Calculated properties

MgBeSe₂ [Cm], (010) face, 5.8 Å film
functional: DFT-r2SCAN
electron affinity (EA): 3.25 eV

RbCrCl₃ [C2/c], (100) face, 12.0 Å film
functional: r²SCAN+rVV10
remark: not the ground state
electron affinity (EA): 2.85 eV

CsZnAs [P-6m2], (11-20) surface, 6.3 Å film
functional: DFT-HSE06
electron affinity (EA): 2.13 eV

Cs2CaF4 [I4/mmm], (001) surface, 14.7 Å film
functional: DFT (LDA)
electron affinity (EA): 0.77 eV

MnS₂, 2D sheet
functional: DFT-HSE06
electron affinity (EA): 5.33 eV

Ba2CuGe2O7 [P-421m], (100) surface, 12.7 Å film
functional: SOGGA
electron affinity (EA): 3.94 eV

Rb₂NbO₃F, slab model of the (100) surface, about 10 Å thick, with K for the outermost Rb
functional: optB88-vdW
electron affinity (EA): 3.68 eV

NiTa₂F₁₂ [P1̄], 2D sheet, 1 layer
functional: DFT-HSE06
electron affinity (EA): 3.94 eV

Al₄PAs₃ [P3m1], (112̄0) face, 6.0 Å film
functional: DFT (LDA)
electron affinity (EA): 4.55 eV

BaMgAsF, slab model of the (100) surface, about 11 Å thick (on the ordered crystal's own axes), with P for the outermost As
functional: HISS
electron affinity (EA): 2.01 eV

alpha-cristobalite BeF₂, (001) face, 5.0 Å film
functional: DFT (LDA)
electron affinity (EA): 2.64 eV

HfO₂ [C2/m], (001) face, 8.1 Å film
functional: DFT-r2SCAN
electron affinity (EA): 3.58 eV
measured: HfO2 (phase not stated): electron affinity = 2.7 eV